ordered W0.8Mo0.2 in No. 166, +1% biaxial strain parallel to (0001) by PBEsol → frequency of the lowest Γ-point optical mode (negative values denote imaginary frequencies) 160.9 cm^-1
BaSrSbCl in No. 123 by PBEsol → bulk modulus B0 31 GPa
α-quartz GeO2 in P3221 by AM05 (remark: doubtful: it includes the strain energy of another functional's geometry) → structural energy difference relative to the P6222 form -59.89 meV/atom
V3MoO6 in R3, -1.2% uniaxial strain along [0001] by PBE (remark: doubtful) → density of electronic states g(E) within roughly 0.2 eV on either side of the Fermi level 0.404 states/eV per atom, spin polarization near EF 73.68 %, largest single-site spin moment (m_max) 1.300 μB, strain-induced change in total energy 0.976 meV/atom, σ (uniaxial, tension positive) -2.270 GPa
ZrGeSi2O8 in No. 5, -3% biaxial strain parallel to (100) by PBEsol → maximum distance from Zr to its first-shell neighbors 1.948 Å, strain along the (100) plane normal -0.377 %
ScCl2 (scandium(II) chloride) in No. 225 by r2SCAN → cell volume per atom 21.4 Å³/atom
InGa2N3 in I-4m2 by PET-OMat-S (machine-learned potential) → frequency of the lowest Γ-point optical mode (negative values denote imaginary frequencies) 123.8 cm^-1
Ru2Rh in Immm by PBE → ρ 12.17 g/cc, nearest-neighbor distance averaged over all atoms 2.671 Å, unit-cell parameter a 2.694 Å, unit cell dimension b 3.810 Å, c-axis lattice parameter 8.109 Å, average of the 12 shortest interatomic distances from the Rh site 2.702 Å
NiTi3 in No. 166, at the lattice parameters of NiAl3 by PBEsol → basal-plane resistivity scaling figure of merit (ρ0λ) 6.555 10⁻¹⁶ Ω m², c-axis resistivity–mean free path product 17.00 10⁻¹⁶ Ω m²
TiWVN3 in No. 44 by AM05 → formation energy per atom -1.17 eV per atom
orthorhombic tungsten hemicarbide, [001] axis strained uniaxially by -1.6% by PBEsol → frequency of the lowest Γ-point optical mode (negative values denote imaginary frequencies) 107.3 cm^-1
alpha-quartz silicon(IV) oxide, +0.75% biaxial strain parallel to (11-20) by PBEsol → strain along the (11-20) plane normal -0.146 %
CeIr2Ga2 in No. 139 by revPBE (remark: doubtful) → density of electronic states g(E) within roughly 0.2 eV on either side of the Fermi level 1.149 states/eV per atom, spin polarization near EF 46.86 %
Ti2TaPd3Ge3 in No. 38 by RPBE (remark: doubtful: it includes the strain energy of another functional's geometry) → formation energy per atom -0.53 eV per atom
LaIn6 in No. 125 by rSCAN → calculated band gap Eg 0.00 eV
ordered In0.5Al0.5N in No. 156 by LDA → cell volume per atom 12.7 Å³/atom